Compound; Space group; System; Method; Remark; Result
trigonal Ag3Co(CN)6 (silver hexacyanocobaltate); P-31m; CB electrons; HSE06+SOC; -; "Seebeck coefficient S at T = 600 K and doping concentration 1e+18 cm⁻³ -725 uV/K; Seebeck coefficient S at T = 600 K and doping concentration 1e+19 cm⁻³ -527 uV/K; Seebeck coefficient S at T = 600 K and doping concentration 1e+20 cm⁻³ -335 uV/K; Seebeck coefficient S at T = 600 K and doping concentration 1e+21 cm⁻³ -167 uV/K"
cubic Ca4P6N12S; I-43m; -; r²SCAN; -; hole polaron effective mass 8.5 m_0
orthorhombic V6FeAl; Amm2; -; r²SCAN+SOC; -; "orbital magnetic moment of iron with spins along the b axis 0.033 Bohr magnetons; Fe orbital magnetic moment (spin quantization axis along a) 0.035 Bohr magnetons"
LaOs2Si2; I4/mmm; 189Os Mössbauer spectrum; r²SCAN; -; "Os isomer shift relative to a ¹⁸⁹Ir source 0.15 mm/s; nuclear quadrupole coupling constant of osmium 14.37 mm/s; electric field gradient Vzz at Os 20.2 ×10²¹ V/m²; quadrupole asymmetry parameter for osmium 0.00"
monoclinic Rb2TcI4Br2; C2/m; -; r²SCAN+SOC; -; "magnetocrystalline anisotropy energy per unit volume 0.74 MJ/m³; magnetocrystalline energy 1.5 meV per magnetic atom"
rhombohedral Ba3LaIrO6; R-3c; -; r²SCAN; -; m*_pol (electron) 3.1 m_0
tetragonal ScHfFeRh; P4mm; -; r²SCAN; -; mean spins by Hirshfeld partitioning (Fe) 0.92 μB
zinc-blende InAs; F-43m; As on In's site; HSE06; further charges may be stable; "(+2/+1) level relative to the valence band maximum 0.31 eV; (+2/+1) level's depth below the conduction band minimum 0.12 eV"